formula, space group, system, functional, remark, result, observed
"amorphous multicomponent oxide with In, Ga and Zn cations in a mole ratio of 1:3:2", -, "O atom (neighbours Ga at 1.93 Å (which has 5 O), Ga at 1.99 Å (5 O), Ga at 2.03 Å (4 O), In at 2.28 Å (5 O); 2.35 Å from the defect) at an O vacancy (charge 0; the missing O was bonded to 1 In and 2 Ga; nearest metals Ga at 1.6 Å, Ga at 1.8 Å, In at 2.5 Å, Ga at 3.0 Å and Zn at 3.2 Å), convolved with a 1 eV broadening function, energies calibrated on the observed peak of ZnO", r2SCAN with a full core hole, such values missed their lab check; a learned potential made the glass, leading-edge position of the O K-edge XAS at σ_abs = 0.25 Mb 532.19 eV; absorption-weighted mean photon energy ⟨E⟩ at the O K edge from 528 to 548 eV 539.11 eV; O K-edge XANES peak energy (peak 1 of 2) 534.3 eV; O K-edge NEXAFS peak energy (2nd peak out of 2) 543.3 eV, -
amorphous In-Zn oxide (In:Zn = 1:5), -, "O atom (bonded to 1 In and 3 Zn at 1.93 to 2.29 Å) (the higher in coupling of 2 such), defect-free, quenched sample 3", HSE06 on r2SCAN geometries, such values missed their lab check; a learned potential made the glass, nuclear quadrupole coupling constant C_Q of ¹⁷O 2.16 MHz, -
N2(ads) on O-precovered Ru(0001) with an O areal density of 9.8 × 10^14 cm⁻², -, surface cell area 1.02 nm², RPBE//rev-vdW-DF2, the same calculation in rev-vdW-DF2 missed its lab check on clean surfaces, E_ads (negative if bound) -0.01 eV; adsorption energy penalty vs. the clean surface (positive = weaker binding) 0.30 eV, -
cubic RuAl, "Pm-3m, #221", "H_i-O_i defect pair, CsCl prototype, 108-site cell, d = 2.42 Å, non-overlapping host neighbour shells, H neighbours: 2 Ru + 2 Al, O neighbours: 2 Al + 2 Ru", r2SCAN meta-GGA, not checked against measurements, binding energy Eb (positive values indicate an attractive interaction) -0.203 eV, -
cubic Ni, "Fm-3m, #225", "(331) slab, unreconstructed (111) vicinal", LDA on rescaled PBEsol geometries, not checked against measurements, WF 5.06 eV, "Ni (Fm-3m): work function = 5.01 eV (outgassed surface, photoelectric threshold)"
H3PO4-mediated Si–N bond breaking with H3O⁺ participation in the Si(NH2)F2-NHSiH3 cluster model of SiN_x in aqueous media, -, "extra explicit H2O: 3, etchant: 1 mol/L, preassociated, mechanism: associative", r2SCAN-D4/SMD//B3LYP-D4, this method missed its lab check, "ΔG(separated reactants → reactant complex) at 25 °C 15.1 kJ mol⁻¹; Gibbs free energy of the first intermediate (adduct) relative to the separated reactants at 25 °C -34.8 kJ mol⁻¹; ΔG of TS2 vs. separated reactants (H transfer, 25 °C) -14.2 kJ mol⁻¹; free energy of intermediate 2 (an adduct) with respect to the isolated reactants at 25 °C -42.4 kJ mol⁻¹; free energy of the Si–O bond-forming transition state TS3 relative to the isolated reactants at 25 °C -20.6 kJ mol⁻¹; relative free energy ΔG of the adduct INT3 at 25 °C with the separated reactants as reference -76.2 kJ mol⁻¹", -
pristine Cu(111), -, "Si atom (bonded to 3 Cl, and to Cu of the surface) of intact adsorbed SiCl3, areal coverage of 1.14 per square nanometer", r2SCAN+rVV10, -, min. Si-Cl bond distance 2.06 angstrom; largest bond length d(Si–Cl) 2.12 angstrom; bond length between adsorbate Si and surface Cu 2.24 angstrom; height h above the top non-H atom of the adsorbate-free slab 2.1 angstrom, -
wurtzite-phase ZnO (10-10) surface without adsorbates, -, "etch step *OH + *OH → *O + H2O(g) (H2O forming from OH and a neighbouring OH; once the site has reacted with 2 HBr), 1.34 nm² surface cell", RPBE//r2SCAN+rVV10, not checked against measurements; includes a rearrangement after desorption, energy required to desorb the volatile reaction product 0.63 eV, -
amorphous HfF4, -, "ligand transfer F* + AlH(CH3)2 → H* + AlF(CH3)2, which hands H to a top Hf atom (originally bonded to 6 F), 1.39 nm² cell", r2SCAN+rVV10, one site of one small amorphous model, "zero-point vibrational energy correction to the barrier from the adsorbed state -0.01 eV; zero-point contribution to the energy of the transition state above the separated reactants 0.10 eV; ZPE contribution to the adsorption energy of the unreacted adsorbed state 0.1 eV; ΔE_ZPE for the reaction, from isolated reactants to isolated products 0.01 eV", -
C on N's site with added H near the interface of Si3N4 on the polar faces of GaN, -, "in the GaN, 1.4 Å away from interface 1 with Si3N4, gallium face (0001)", HSE06 hybrid DFT, one site in one model; shallow levels aren't counted; its depth differs with its charge, charge state with the lowest formation energy at every Fermi level in the GaN gap 0.00 e, -
trigonal W2C, "P-31m, #162", Os diffusing interstitially, r2SCAN meta-GGA, -, net Bader charge of the Os atom in the transition state -0.49 e; magnetic moment of Os at the transition state 0 Bohr magnetons; defect relaxation volume in the saddle-point configuration 16.0 Å³; d_min(Os-C) at the TS 2.23 angstrom; d_min(Os-W) at the TS 2.36 angstrom, -
alpha-Al2O3, -, "Ge–C defect pair (GeAl–CO), charge +1, spin 1, about C1 symmetry, nucleus: C with 1 Ge at 1.86 Å and 3 Al at 1.98 to 2.19 Å, part of the defect and with the most spin", r2SCAN on HSE06 geometries, in a test radical the isotropic part was over 25% off the all-electron value, isotropic ¹³C hyperfine coupling constant 86.8 MHz; b(¹³C) (where A∥ = a + 2b) -35.7 MHz, -